Computed values

SnS2 in Fd-3m, cubic | MN15 | calculated band gap: 3.45 eV; vs experiment: SnS2 (P-3m1): band gap = 2.2 eV (298 K, direct)
V9Ir in C2/m | HSEsol | calculated band gap: 0.00 eV
Al3GaBP5 in Cm | hybrid DFT (HSE06) | calculated band gap: 1.77 eV
CaRhNiSi2 in I-4m2, (100) surface, 4.0 Å film | DFT (r2SCAN) | calculated band gap: 0.00 eV
CrGaSe3 in Cmc2_1, orthorhombic | DFT (LDA) | calculated band gap: 0.41 eV
(110)-oriented Mg4ZrZn5 surface in P4/mmm, tetragonal, t_film = 4.5 Å | WC | calculated band gap: 0.00 eV
(001)-oriented RuAsSe surface in P2_1/c, monoclinic, t_film = 14.1 Å | hybrid DFT (HSE06) | calculated band gap: 0.00 eV
ScAuIn in P63/mmc, (10-10) surface, 16.5 Å film | hybrid DFT (HSE06) | calculated band gap: 0.00 eV